Crystal, Space group, Case, Theory, E_vac − EF [eV], experimental value
La3PBr3, I4132, (310) surface, r²SCAN, 2.4, -
Ru4Ir3, R-3m, (10-14) surface, r²SCAN, 5.0, -
ScB4, "P4/mbm, tetragonal", (2 2 1)-oriented surface, r²SCAN+rVV10, 4.2, -
cubic LaTiO3, Pm-3m, (110) surface, r²SCAN+rVV10, 2.9, -
Sn7Rh2Sr3, "Cmmm, orthorhombic", (0 1 0)-oriented surface, r²SCAN, 2.4, -
Mg2AgIn, P4/mmm, (110) surface, r²SCAN, 3.9, -
Er2Co2Sn, Cmmm, (041) surface, r²SCAN, 3.7, -
Be5Co3, "Cmmm, orthorhombic", "(1 1 2)-oriented surface, treated as non-magnetic", r²SCAN, 4.8, -
HgLu3N, "Pm-3m, cubic", (1 1 0)-oriented surface, r²SCAN, 2.6, -
IrCa3, "Pnma, orthorhombic", (0 1 1)-oriented surface, r²SCAN, 2.7, -
CuSc, "Pnma, orthorhombic", (1 0 2)-oriented surface, r²SCAN, 3.5, -
U2C2Se, "P-3m1, trigonal", (01-11)-oriented surface, r²SCAN+rVV10, 3.7, -
Hf2OsRh, Fm-3m, (211) surface, r²SCAN, 3.8, -
TiZr2N, "Immm, orthorhombic", (1 0 3)-oriented surface, r²SCAN, 3.6, -
Rh2InSn2, Pmmn, (010) surface, r²SCAN, 4.5, -
fcc Ca, Fm-3m, (311) surface, r²SCAN+rVV10, 2.9, Ca (Fm-3m): work function 2.87 eV (photoelectric)
delta-dinickel silicide, -, "(0 1 3)-oriented surface, treated as non-magnetic", r²SCAN, 5.1, Ni2Si (Pnma): work function 4.9 eV
Fe2LuBC, "Cmcm, orthorhombic", (1 1 0)-oriented surface, r²SCAN, 3.0, -
Zr5Ge3, "P63/mcm, hexagonal", (11-22)-oriented surface, r²SCAN, 3.7, -
Ti2PTe2, "R-3m, rhombohedral", (0001)-oriented surface, r²SCAN+D4, 5.0, -
Ni2CaSiP, "P4/nmm, tetragonal", "(1 0 1)-oriented surface, treated as non-magnetic", r²SCAN, 3.0, -
Sc5AsSe4, Immm, (010) surface, r²SCAN, 3.1, -
CuIrY, "Imma, orthorhombic", (0 1 3)-oriented surface, r²SCAN+rVV10, 3.8, -
PtBa, "P63/mmc, hexagonal", (10-10)-oriented surface, r²SCAN, 1.8, -
InPd4Mn2Sb, "R-3m, rhombohedral", (11-20)-oriented surface, r²SCAN, 4.4, -
Th2LaAs3, "C2/m, monoclinic", (1 0 -1)-oriented surface, r²SCAN+rVV10, 2.9, -
AlZn3Zr2, "R-3m, rhombohedral", (11-20)-oriented surface, r²SCAN, 4.2, -
InPt2Te3, "P-3m1, trigonal", (0001)-oriented surface, r²SCAN+rVV10, 4.5, -
Ir2Y2Ge, "Immm, orthorhombic", (1 0 1)-oriented surface, r²SCAN, 3.2, -
Ta4AlGe, I422, (111) surface, r²SCAN, 4.1, -
W2B (ditungsten boride), "I4/mcm, tetragonal", (1 0 3)-oriented surface, RPBE, 4.5, -
Nb3Si2, P4/mbm, (221) surface, r²SCAN, 4.3, -